Simulation summary

With rev-vdW-DF2//r²SCAN+rVV10, we obtain for Sn(NMe2)4 adsorbed on bare α-quartz SiO2(0001), closed by siloxane bridges (coverage 0.70 per nm², intact) (remark: not checked against measurements) an adsorption energy E_ads (negative = exothermic) of -0.60 eV.